With r2SCAN, we obtain for zinc solute at the Σ9 (114)[11̄0] coincidence-site-lattice symmetric tilt boundary in bcc molybdenum (replacing molybdenum 3.6 Å from the grain-boundary plane, one solute atom for every 0.84 nm²) (remark: this method missed its lab check) a segregation energy from a substitutional site in bulk Mo (negative if bound) of 0.15 eV.